According to r2SCAN meta-GGA, a Cl_{N} center in cubic BN (space group F-43m, cubic) (charge state +2) has a Cl-B bond length (4 nearest B atoms) of 1.87 angstrom and a Cl–B stretching force constant for the 4 nearest B neighbors of 5.0 eV/Å².

According to r2SCAN meta-GGA, a Cl_{P} center in cubic BP (charge state +2) has a Cl-B bond length (4 nearest B atoms) of 2.20 angstrom and a Cl–B stretching force constant for the 4 nearest B neighbors of -2.2 eV/Å².

According to HSE06 hybrid DFT, a Cl_{As} center in zincblende BAs (charge q = 0, 2S = 2) (remark: from a small supercell, whose images affect the defect strongly) has a Cl-B bond length (2 nearest B atoms) of 1.95 angstrom, a Cl–B stretching force constant for the 2 nearest B neighbors of 3.4 eV/Å², a Cl–B distance (3rd to 4th nearest B atoms) of 2.67 angstrom and a Cl–B stretching force constant for the 3rd to 4th nearest B atoms of 1.9 eV/Å².